DFT-PBEsol predicts that HfN2Ti [C2/m] has a volume of 10.4 Å³/atom.
GFN1-xTB (tight binding) gives MoN4Ti2V [Cm] ((010) biaxial strain, ε = +2.4%) an energy relative to the unstrained cell of 12.02 meV/atom and a mean in-plane stress, positive in tension of 7.766 GPa.